formula; system; theory; remark; reactive adsorption energy E_ads vs. gas-phase adsorbate (more negative = stronger binding) [eV]
EtSH adsorbed on bare β-Ga2O3(010); coverage 0.73 per nm², reacted: split into C2H5S (on Ga) and H (on O), 1 S-H bond opened; ωB97M-V//r2SCAN+rVV10; "not checked against measurements; the surface is metastable, as it has a lower form; other products may be lower"; -2.95
HF adsorbed on the β-Si3N4(0001) surface bearing 6.0 Cl and 6.0 NH groups per nm²; coverage 0.67 per nm², reacted: split into F (on Si) and HCl (with Cl from the surface, unbound), 1 F-H bond opened; rev-vdW-DF2//r2SCAN+rVV10; "not checked against measurements; other products may be lower"; -0.75
SiH2(NHtBu)2 adsorbed on bare Si(100), with buckled dimers (p(2×2)); coverage 0.42 per nm², reacted: split into SiC8H21N2 (on Si) and H (on Si), 1 Si-H bond opened; HSE06-D3//r2SCAN+rVV10; "the same calculation in r2SCAN+rVV10 missed its lab check; other products may be lower"; -3.59
acetylacetone (enol) adsorbed on hydroxylated bixbyite In2O3(111), with 3.4 bridging OH per nm²; coverage 0.56 per nm², reacted: split into C5H7O2 (on In) and H (on O), 1 O-H bond opened; rev-vdW-DF2//r2SCAN+rVV10; "not checked against measurements; other products may be lower"; -1.33
SiH3(NEt2) adsorbed on bare cubic TaN(100), distorted; coverage 0.65 per nm², reacted: split into SiC4H11N (on N and Ta) and 2 × H (on Ta), 2 Si-H bonds opened; rev-vdW-DF2; "the same calculation in r2SCAN+rVV10 missed its lab check; the thin slab distorts; the surface is metastable, as it has a lower form; other products may be lower"; -2.18
trimethylgallium (TMGa) on clean Pt(111); coverage 0.94 per nm², reacted: split into GaCH3 (on Pt) and 2 × CH3 (on Pt), 2 Ga-C bonds opened; rev-vdW-DF2; the same calculation in r2SCAN+rVV10 missed its lab check; -3.40
EtOH adsorbed on bare AlN(10-10); coverage 1.08 per nm², reacted: split into C2H5O (on Al) and H (on N), 1 O-H bond opened; HSE06-D3//r2SCAN+rVV10; "not checked against measurements; other products may be lower"; -3.33
O3 adsorption complex on an amorphous SiO2 surface carrying Si-CH3 groups (4.1 groups/nm²); coverage 0.69 per nm², reacted: split into CH3O (with CH3 from the surface, unbound) and O2 (on C and Si), 1 O-O bond opened; r2SCAN+rVV10; "not checked against measurements; one small patch, and a learned potential made the glass; other products may be lower"; -5.34
Br2 adsorbed on the Ir(111)(2×2)-O surface with O in fcc hollows at 1/4 ML; coverage 0.98 per nm², reacted: split into 2 × Br (on Ir), 1 Br-Br bond opened; RPBE; "not checked against measurements; other products may be lower"; -1.90
SiCl4/hydroxylated m-HfO2(-111), OH density 2.3 nm⁻² terminal and 2.3 nm⁻² bridging; coverage 0.76 per nm², reacted: split into SiCl3 (on Hf and O) and Cl (on Hf), 1 Si-Cl bond opened; rev-vdW-DF2//r2SCAN+rVV10; "not checked against measurements; other products may be lower"; -2.24
NF3 on clean Ti(0001); coverage 0.84 per nm², reacted: split into N (on Ti) and 3 × F (on Ti), 3 F-N bonds opened; vdW-DF2; "the same calculation in r2SCAN+rVV10 missed its lab check; other products may be lower"; -18.62
adsorbed CF2 on a bare monoclinic ZrO2 (-111) surface; coverage 0.75 per nm², reacted: split into CF (on O and Zr) and F (on Zr), 1 C-F bond opened; ωB97M-V//r2SCAN+rVV10; "not checked against measurements; other products may be lower"; -3.26
SiI4 adsorbed on a bare NiAl(110) slab; coverage 1.08 per nm², reacted: split into Si (on Al and Ni) and 4 × I (on Al and Ni), 4 I-Si bonds opened; vdW-DF2; "the same calculation in r2SCAN+rVV10 missed its lab check; other products may be lower"; -1.67
AlMe3 adsorbed on bare amorphous Al2O3; coverage 0.90 per nm², reacted: split into AlC2H6 (on Al and O) and CH3 (on Al), 1 Al-C bond opened; RPBE-D3//r2SCAN+rVV10; "not checked against measurements; one small patch, and a learned potential made the glass; counts from the monomer, though the vapour can be largely dimers; other products may be lower"; -2.70
tBuCOOH adsorbed on bare RuO2(110); coverage 0.85 per nm², reacted: split into C5H9O2 (on Ru) and H (on O), 1 O-H bond opened; rev-vdW-DF2; "the same calculation in r2SCAN+rVV10 missed its lab check; other products may be lower"; -2.80
SiF4 on clean Mo(110); coverage 0.89 per nm², reacted: split into SiF3 (on Mo) and F (on Mo), 1 Si-F bond opened; r2SCAN+rVV10; "this method missed its lab check; other products may be lower"; -1.42
SiH2Cl2 adsorbed on amorphous InGaZnO4 with 6.9 OH per nm²; coverage 0.86 per nm², reacted: split into SiH2Cl (on O) and Cl (on Ga), 1 Si-Cl bond opened; r2SCAN+rVV10; "not checked against measurements; one small patch, and a learned potential made the glass; the surface is metastable, as it has a lower form; other products may be lower"; -2.19
BCl3 adsorbed on W(110)-(2×1)-O with 0.5 ML O in threefold hollows; coverage 0.88 per nm², reacted: split into BCl2 (on O) and Cl (on W), 1 B-Cl bond opened; vdW-DF2; "not checked against measurements; other products may be lower"; -1.22
F2 on clean Ru(0001); coverage 0.99 per nm², reacted: split into 2 × F (on Ru), 1 F-F bond opened; vdW-DF2; the same calculation in r2SCAN+rVV10 missed its lab check; -6.21
InMe3 adsorbed on bare wurtzite ZnO(10-10); coverage 0.75 per nm², reacted: split into InC2H6 (on O) and CH3 (on Zn), 1 In-C bond opened; rev-vdW-DF2//r2SCAN+rVV10; "not checked against measurements; other products may be lower"; -1.73
SiH4 on the clean rutile GeO2(110) surface; coverage 0.93 per nm², reacted: split into SiH3 (on O) and H (on Ge), 1 Si-H bond opened; HSE06-D3//r2SCAN+rVV10; "not checked against measurements; depends on the slab's thickness; other products may be lower"; -1.97
Hf(OEt)4 adsorbed on TiN(111), with a full layer of O in the places of the next N, and H on one O in three; coverage 0.62 per nm², reacted: HfC8H22O4 (with H2 from the surface, on O); r2SCAN+rVV10; "not checked against measurements; an idealized termination; counts from the monomer, though the vapour can be largely dimers; other products may be lower"; -2.76
NO adsorbed on 4H-SiC(0001), with one H on each top Si atom; coverage 1.02 per nm², reacted: NOH (with H from the surface, on Si); r2SCAN+rVV10; "not checked against measurements; other products may be lower"; -1.30
MoCl5 adsorbed on a bare RuAl(110) slab; coverage 1.00 per nm², reacted: split into MoCl4 (on Al and Ru) and Cl (on Al and Ru), 1 Mo-Cl bond opened; rev-vdW-DF2; "the same calculation in r2SCAN+rVV10 missed its lab check; other products may be lower"; -5.30
InMe3 adsorbed on Si0.5Ge0.5(100)-(2×1), with one Cl on each dimer atom; coverage 0.82 per nm², reacted: split into InCH3Cl (with Cl from the surface, on Si) and C2H6 (unbound), 2 In-C bonds opened and 1 C-C bond formed; ωB97M-V//r2SCAN+rVV10; "not checked against measurements; one random arrangement of the alloy; other products may be lower"; -1.75
HF over fluorinated c-Y2O3(111) (bixbyite, 3.1 F_br per nm²); coverage 0.52 per nm², reacted: split into F (on Y) and H (on O), 1 F-H bond opened; ωB97M-V//r2SCAN+rVV10; "not checked against measurements; other products may be lower"; -2.41
ZnEt2 adsorbed on bare Ge(100), with buckled dimers (p(2×2)); coverage 0.78 per nm², reacted: split into ZnC2H5 (on Ge) and C2H5 (on Ge), 1 Zn-C bond opened; HSE06-D3//r2SCAN+rVV10; "the same calculation in r2SCAN+rVV10 missed its lab check; other products may be lower"; -2.53
MoF6 on clean Co(0001); coverage 1.19 per nm², reacted: split into MoF5 (on Co) and F (on Co), 1 Mo-F bond opened; vdW-DF2; "the same calculation in r2SCAN+rVV10 missed its lab check; other products may be lower"; -1.09
COS adsorbed on bare Cu(111); coverage 1.14 per nm², reacted: split into CO (on Cu) and S (on Cu), 1 S-C bond opened; r2SCAN+rVV10; "this method missed its lab check; other products may be lower"; -2.03
HfCp(NMe2)3 adsorbed on bare rutile SnO2(110); coverage 0.78 per nm², reacted: split into HfC9H17N2 (on O) and C2H6N (on Sn), 1 Hf-N bond opened; rev-vdW-DF2//r2SCAN+rVV10; "not checked against measurements; depends on the slab's thickness; other products may be lower"; -2.67
HCl on clean Ni(111); coverage 1.20 per nm², reacted: split into Cl (on Ni) and H (on Ni), 1 Cl-H bond opened; vdW-DF2; "the same calculation in r2SCAN+rVV10 missed its lab check; other products may be lower"; -1.35
SiH2I2/anatase TiO2(101) adsorption system with a bare substrate; coverage 0.86 per nm², reacted: split into SiH2I (on O and Ti) and I (on Ti), 1 I-Si bond opened; r2SCAN+rVV10; "not checked against measurements; other products may be lower"; -1.65